First-principles data

Q: What does r2SCAN give for orthorhombic Mn₂Ni (space group Pnma)?
A: The energy of the FM state above the lowest magnetic order (collinear or noncollinear) is 59 meV per magnetic atom.